Computed values

HSE06@PBE run on CdPbSSe (11-20) [R3m], slab thickness = 6.0 Å finished: ionization potential = 5.43 eV
r2SCAN meta-GGA run on CdCl4Mg [C2/m], freestanding sheet, number of layers: 1 finished: ionization potential = 8.30 eV
HSE06@PBE run on corundum-type In2O3 [R-3c], (0001) surface, 9.8 Å film finished: ionization potential = 7.62 eV [experimental value: In2O3 (Ia-3): ionisation energy 8.15 eV]
DFT (PBEsol) run on Ga8SSe7, neutral Se vacancy (V_Se) (site 1 of 3) in a sheet, 32-atom supercell finished: ionization potential = 5.51 eV
DFT (PBEsol) run on Cs2I6Sn (111) [Fm-3m], slab thickness = 20.0 Å finished: ionization potential = 5.59 eV [experimental value: Cs2I6Sn (Fm-3m): ionisation energy 5.92 eV (approximate value, X-ray photoelectron spectroscopy)]
DFT-LDA run on GeN4Si2 (010) [P21/m], slab thickness = 7.4 Å finished: ionization potential = 6.18 eV
r2SCAN meta-GGA run on In2AlSb3 [P3m1], (11-20) surface, 9.1 Å film finished: ionization potential = 4.91 eV
PBE+D3(BJ) run on Janus PtSSe, freestanding sheet, 2-layer (remark: doubtful) finished: ionization potential = 4.62 eV
PBE+D3(BJ) run on NaPZn (100) [P4/nmm], slab thickness = 6.0 Å finished: ionization potential = 3.83 eV
DFT (PBEsol) run on Pb2SSe [R-3m], (11-20) surface, 8.5 Å film finished: ionization potential = 4.66 eV
HSE06 hybrid DFT run on Pt3SSe4Te, freestanding sheet (remark: doubtful) finished: ionization potential = 6.15 eV
DFT (PBEsol) run on 2H-SiC [P63mc], (11-20) surface, 9.3 Å film, hydrogen-capped finished: ionization potential = 5.06 eV
PBE+D3 run on S5Sb4Se, freestanding sheet (remark: doubtful) finished: ionization potential = 6.35 eV
HSEsol run on Cd3S5Zn2 (010) [Cm], slab thickness = 8.1 Å finished: ionization potential = 6.72 eV
DFT (PBEsol) run on ScInO3 [C2/m], (100) surface, 11.5 Å film finished: ionization potential = 6.68 eV
HSE06 hybrid DFT run on RbBiO2 [C2/c], (001) surface, 10.1 Å film finished: ionization potential = 5.02 eV
DFT (PBEsol) run on Ge3Se2SnTe2 (010) [Cm], slab thickness = 10.3 Å finished: ionization potential = 4.65 eV
HSE06@PBE run on cubic CsI (110), slab thickness = 6.6 Å finished: ionization potential = 5.68 eV [experimental value: CsI (Pm-3m): ionisation energy 6.45 eV (photoelectric threshold)]
PBE+D3(BJ) run on Br6GeMg [R3], freestanding sheet, number of layers: 1 finished: ionization potential = 7.08 eV
HSE06@PBE run on Ga3Se2S, sheet finished: ionization potential = 6.42 eV
HSE06 hybrid DFT run on S2W, freestanding sheet finished: ionization potential = 6.16 eV
HSE06@PBE run on 2H-Te2W, freestanding sheet, 4-layer (remark: doubtful: the step to a band edge, which was taken from another method's bands, may not hold here) finished: ionization potential = 4.71 eV
DFT (PBE) run on CdPb3S4 (11-20) [R-3m], slab thickness = 4.2 Å finished: ionization potential = 4.99 eV
DFT (PBEsol) run on Pb5S3Te2 (11-20) [R-3m], slab thickness = 4.3 Å finished: ionization potential = 4.67 eV